Computed values

Crystal & Space group & Case & Functional & Remark & Surface energy [J/m²] & experimental value \\
\hline
trigonal CdMnTe2 & P-3m1, trigonal & (10-10) face, slab thickness = 7.3 Å & MACE-MPA-0 (machine-learned potential) & not the ground state & 0.17 & - \\
hexagonal GdZnSi & P-6m2, hexagonal & (11-20) face, slab thickness = 8.2 Å & PET-OMat-S (machine-learned potential) & - & 1.30 & - \\
orthorhombic NbW2Mo3 & Amm2, orthorhombic & (010) face, slab thickness = 9.0 Å & DFT-PBE & - & 2.88 & - \\
L11 NiCu & R-3m & (10-10) surface, 4.3 Å film & PET-OMat-S (machine-learned potential) & - & 2.05 & - \\
tetragonal Ba3Ge2 & P43212, tetragonal & (100) face, slab thickness = 9.4 Å & DFT-PBE & doubtful: it includes the strain energy of another functional's geometry & 0.49 & - \\
orthorhombic Ni2GeSi & Pmc21, orthorhombic & (010) face, slab thickness = 5.7 Å & DFT-PBE & - & 1.86 & - \\
In3NAs2 & Imm2 & (100) surface, 8.0 Å film & WC & - & 0.58 & - \\
chalcopyrite ZnGeAs2 & - & (110) face, slab thickness = 5.9 Å & MACE-MPA-0 (machine-learned potential) & - & 0.55 & - \\
trigonal NiCo2SiGe & P3m1, trigonal & (11-20) face, slab thickness = 3.8 Å & PET-OMat-S (machine-learned potential) & - & 1.58 & - \\
wolframite-type ScTaO4 & - & (001) face, slab thickness = 7.7 Å & DFT-PBE & - & 1.35 & - \\
Ag & Fm-3m & (001) surface, 6.1 Å film & WC & doubtful: it includes the strain energy of another functional's geometry & 1.12 & Ag (Fm-3m): mean surface energy 1.12 J/m² (at the melting point) \\
TaNbRu2 & P2/m & (100) surface, 4.5 Å film & DFT-PBEsol & - & 2.37 & - \\
D023 ZrAl3 & - & (100) face, slab thickness = 8.0 Å & DFT-PBEsol & - & 1.87 & - \\
tetragonal RuCoAl2 & P4/mmm, tetragonal & (110) face, slab thickness = 6.2 Å & DFT (LDA) & doubtful: it includes the strain energy of another functional's geometry & 2.59 & - \\
cubic Al & Fm-3m, cubic & (110) face, slab thickness = 5.7 Å & DFT (LDA) & doubtful: it includes the strain energy of another functional's geometry & 1.10 & Al (Fm-3m): mean surface energy 0.98 J/m² \\
rhombohedral TlSbTe2 & R-3m, rhombohedral & (11-20) face, slab thickness = 11.2 Å & WC & doubtful: it includes the strain energy of another functional's geometry & 0.40 & - \\
In2NP & P3m1 & (11-20) surface, 5.7 Å film & PET-MAD-S 1.6 (machine-learned potential) & - & 0.69 & - \\
Ag2S & Cmcm & (010) surface, 3.5 Å film & PET-OMAD-S (machine-learned potential) & - & 0.18 & - \\
tetragonal Sr2CuO4 & I4/mmm, tetragonal & (001) face, slab thickness = 6.0 Å & DFT (LDA) & - & 0.70 & - \\
cubic LaIn3 & Pm-3m, cubic & (111) face, slab thickness = 11.1 Å & PET-OMAD-S (machine-learned potential) & - & 0.64 & - \\
RuMo & R-3m & (11-20) surface, 5.5 Å film & PET-OMat-S (machine-learned potential) & - & 2.44 & - \\
monoclinic Li3Zn2SbO6 & C2/m, monoclinic & (010) face, slab thickness = 13.7 Å & DFT-PBE & - & 0.88 & - \\
orthorhombic MgZnO2 & Pmmn, orthorhombic & (010) face, slab thickness = 8.5 Å & DFT-PBE & doubtful: it includes the strain energy of another functional's geometry & 0.65 & - \\
tetragonal AlCu & P4/mmm, tetragonal & (101) face, slab thickness = 10.7 Å & DFT-r2SCAN & doubtful: it includes the strain energy of another functional's geometry & 0.68 & - \\
IrCuAl2 & P63mc & (10-10) surface, 3.6 Å film & revPBE & doubtful: it includes the strain energy of another functional's geometry & 2.12 & - \\
Al6P2As3Sb & Cm & (010) surface, 6.1 Å film & DFT-PBE & - & 0.69 & - \\
tetragonal Li2ClBr & P4/mmm, tetragonal & (110) face, slab thickness = 5.3 Å & PBE+D3(BJ) & - & 0.25 & - \\
orthorhombic TaNbCN & Pmm2, orthorhombic & (010) face, slab thickness = 11.0 Å & DFT-PBEsol & - & 1.56 & - \\
rhombohedral LiGaAsI & R3m, rhombohedral & (11-20) face, slab thickness = 8.3 Å & DFT-r2SCAN & doubtful: it includes the strain energy of another functional's geometry & 0.40 & - \\
orthorhombic NaAuPb & Fmmm, orthorhombic & (110) face, slab thickness = 9.8 Å & PET-OMAD-S (machine-learned potential) & - & 0.49 & - \\
BaMg2Sb2 & P-3m1 & (10-11) surface, 11.2 Å film & DFT-PBE & - & 0.63 & - \\
BaCdPF & P4/nmm & (100) surface, 10.9 Å film & DFT-PBEsol & doubtful: it includes the strain energy of another functional's geometry & 0.70 & - \\